Computed values

formula, space group, case, functional, remark, result
Ba₂CoO₄, No. 62, "iron-on-cobalt substitution, substituted fraction x = 1/4", DFT-PBEsol, "not the ground state; doubtful: the moment doesn't fit the electron count, so bands are partly filled on this k-mesh", total spin moment per cell 18.5 Bohr magnetons; largest local spin magnetic moment μ_spin 2.719 Bohr magnetons
monoclinic InGaO3, C2/m, "Zn substituting for Ga, 1 in 6", DFT-r2SCAN, -, total spin moment per cell 1 Bohr magnetons; largest local spin magnetic moment μ_spin 0.225 Bohr magnetons
Ba₃ZrHf₂O₉, No. 123, "niobium-on-hafnium substitution, substituted fraction x = 1/4", DFT-PBEsol, "doubtful: the moment doesn't fit the electron count, so bands are partly filled on this k-mesh", total spin moment per cell 0.507 Bohr magnetons; largest local spin magnetic moment μ_spin 0.157 Bohr magnetons
Sc₂GaAlO₆, No. 146, "hafnium-on-scandium substitution (site 1 of 2), substituted fraction x = 1/8", DFT-PBEsol, "doubtful: the moment doesn't fit the electron count, so bands are partly filled on this k-mesh", total spin moment per cell 0.557 Bohr magnetons; largest local spin magnetic moment μ_spin 0.059 Bohr magnetons
3C-SiC, -, "antimony-on-carbon substitution, substituted fraction x = 1/27", DFT-PBEsol, doubtful, total spin moment per cell 0.272 Bohr magnetons; largest local spin magnetic moment μ_spin 0.003 Bohr magnetons
Mg₂CdO₃, No. 164, "nitrogen-on-oxygen substitution (next to 3 Cd and 3 Mg), substituted fraction x = 1/12", DFT (LDA), doubtful, total spin moment per cell 1 Bohr magnetons; largest local spin magnetic moment μ_spin 0.551 Bohr magnetons
InGaSSe, No. 156, "antimony-on-sulfur substitution (next to 3 Ga), 12.5% Sb-doped", PBE+D3(BJ), "doubtful: the moment doesn't fit the electron count, so bands are partly filled on this k-mesh", total spin moment per cell 0.561 Bohr magnetons; largest local spin magnetic moment μ_spin 0.058 Bohr magnetons
SnHf₂SiO₈, No. 47, "bismuth-on-hafnium substitution (site 2 of 2), substituted fraction x = 1/6", DFT-HSE06, doubtful, total spin moment per cell 0.000 Bohr magnetons; largest local spin magnetic moment μ_spin 0.000 Bohr magnetons
Zn₃S₂Se, No. 156, "neutral zinc vacancy (site 2 of 6), supercell of 36 atoms", DFT-PBEsol, doubtful, total spin moment per cell 0.170 Bohr magnetons; largest local spin magnetic moment μ_spin 0.023 Bohr magnetons
Sr₂ZrTiO₆, No. 87, "neutral strontium vacancy, supercell of 40 atoms", DFT-PBE, doubtful, total spin moment per cell 0.469 Bohr magnetons; largest local spin magnetic moment μ_spin 0.031 Bohr magnetons
MgZnO₂, No. 31, "silver-on-zinc substitution, substituted fraction x = 1/8", DFT (LDA), -, total spin moment per cell 1 Bohr magnetons; largest local spin magnetic moment μ_spin 0.300 Bohr magnetons
ScAl3C3, P63/mmc, "neutral Al vacancy (4-fold site), 42-atom cell", DFT-r2SCAN, "doubtful: the moment doesn't fit the electron count, so bands are partly filled on this k-mesh", total spin moment per cell 1.848 Bohr magnetons; largest local spin magnetic moment μ_spin 0.232 Bohr magnetons
Cd2SSe, P3m1, "As substituting for S, 1 in 9", DFT-PBE, doubtful, total spin moment per cell 0.240 Bohr magnetons; largest local spin magnetic moment μ_spin 0.045 Bohr magnetons
Sc3GaAl2N6, P1, "Hg substituting for Al (site 1 of 2), 1 in 4", r2SCAN0, doubtful, total spin moment per cell 0.500 Bohr magnetons; largest local spin magnetic moment μ_spin 0.202 Bohr magnetons
MnSnO₄, No. 10, "neutral oxygen vacancy (3-fold site), supercell of 24 atoms", BLYP, -, total spin moment per cell 12 Bohr magnetons; largest local spin magnetic moment μ_spin 2.856 Bohr magnetons
WMoS₃Se, No. 156, "neutral molybdenum vacancy, supercell of 24 atoms", DFT-HSE06, doubtful, total spin moment per cell 0.000 Bohr magnetons
GaAlN₂, No. 156, "zinc-on-gallium substitution, substituted fraction x = 1/9", DFT-PBEsol, "doubtful: the moment doesn't fit the electron count, so bands are partly filled on this k-mesh", total spin moment per cell 0.793 Bohr magnetons; largest local spin magnetic moment μ_spin 0.058 Bohr magnetons
SnZrS₂Se₂, No. 156, "vanadium-on-tin substitution, substituted fraction x = 1/4", rVV10, "doubtful: the moment doesn't fit the electron count, so bands are partly filled on this k-mesh", total spin moment per cell 0.778 Bohr magnetons; largest local spin magnetic moment μ_spin 0.552 Bohr magnetons
MgCdHgTe₃, No. 156, "antimony-on-tellurium substitution (next to 4 Mg), substituted fraction x = 1/24", DFT-PBE, "doubtful: the moment doesn't fit the electron count, so bands are partly filled on this k-mesh", total spin moment per cell 0.543 Bohr magnetons; largest local spin magnetic moment μ_spin 0.111 Bohr magnetons
VNbO₄, No. 44, "fluorine-on-oxygen substitution (next to 1 Nb and 2 V), 12.5% F-doped", DFT-PBEsol, -, total spin moment per cell 4.839 Bohr magnetons; largest local spin magnetic moment μ_spin 1.847 Bohr magnetons
GeSiO₄, No. 82, "aluminum-on-silicon substitution, (001)-oriented, in-plane biaxial strain of +2.25%, 1 of 4 sites doped", DFT-PBE, -, total spin moment per cell 1 Bohr magnetons; largest local spin magnetic moment μ_spin 0.174 Bohr magnetons
HfTiO₄, No. 11, "fluorine-on-oxygen substitution (site 2 of 4), 6.25% F-doped", DFT-PBEsol, -, total spin moment per cell 1 Bohr magnetons; largest local spin magnetic moment μ_spin 0.481 Bohr magnetons
HgMnO₃, No. 221, "neutral mercury antisite on the manganese site, supercell of 40 atoms", DFT (LDA), -, total spin moment per cell 19.52 Bohr magnetons; largest local spin magnetic moment μ_spin 2.826 Bohr magnetons
tetragonal WO3, P4/ncc, "N substituting for O (next to 1 W), 8.33% N", DFT-PBEsol, -, total spin moment per cell 1 Bohr magnetons; largest local spin magnetic moment μ_spin 0.379 Bohr magnetons